DFT results

non-crystalline In–Ga–Zn oxide with [In]:[Ga]:[Zn] = 3:2:1, O atom (bonded to 1 In, 1 Ga and 1 Zn at 1.85 to 2.17 Å), undefected host, quenched structure no. 6 by DFT-r2SCAN (remark: such values missed their lab check; a learned potential made the glass) -> quadrupole coupling C_Q of ¹⁷O 4.85 MHz, field-gradient asymmetry η 0.57
gaseous BH2(NiPr2), name: (diisopropylamino)borane by ωB97M-V//ωB97X-D3(BJ) (remark: not checked against measurements) -> adiabatic ionization energy 8.62 eV
substitutional F on the O site in amorphous In-Ga-O (In:Ga = 2:1), at the oxygen site with four indium nearest neighbours at 2.08, 2.14, 2.15 and 2.40 Å prior to defect formation by DFT-HSE06 (remark: a learned potential made the glass; not checked against measurements; one site in one model) -> Fermi level, counted upwards from the conduction band minimum, at which the ion takes two electrons and parts into a neutral O vacancy and a distant ion (charge +1) 1.01 eV
rock-salt titanium(IV) carbide (space group Fm-3m, #225), Y_Ti defect by DFT-PBEsol (remark: not checked against measurements) -> isotropic principal value of the elastic dipole (positive if it expands the crystal) 17.1 eV
excess Ni atom in non-crystalline MgAl2O4, charge +2, Fermi level at the gap centre, ⟨lowest-energy site⟩ averaged over the simulation cells by PBEsol on r²SCAN geometries (remark: not checked against measurements; a learned potential made the glass) -> solution energy (against bulk Ni) 2.59 eV, solution energy (against a free Ni atom) -2.87 eV
amorphous InGaZnO4 with no surface termination, one impact of a neutral 35 eV Ar atom, normal incidence, aimed at a point 0.1 Å from the middle of the widest gap between the top atoms, trajectory passing 1.13 Å from O 1.8 Å below the top and 1.83 Å from Zn 2.4 Å below the top, slab at 0 K by PBEsol molecular dynamics (remark: not checked against measurements; one trajectory, not a mean; a learned potential made the glass) -> number of the slab's bonds left broken (between the atoms that remain, after relaxing) 9, number of new bonds in the slab (between the atoms that remain, after relaxing) 12
low quartz (silicon(IV) oxide), B_Si–P_Si pair, spin state with total moment 0 μB for defect charge 0 and 1 μB for defect charge -1, metastable form of the defect at charge 0 by DFT-HSE06 (remark: one charge is never the lowest (negative U); from an extrapolated curve; such barriers missed their lab check, and real ones can be far lower) -> classical capture barrier from the configuration-coordinate curves (electron capture at charge 0) 0.88 eV, Marcus capture barrier (electron capture at charge 0) 0.79 eV, Marcus capture barrier (hole capture at charge -1) 0.90 eV
gaseous BMe(SiMe3), name: methyl(trimethylsilyl)boron by ωB97M-V//ωB97X-D3(BJ) (remark: not checked against measurements) -> adiabatic electron affinity 0.37 eV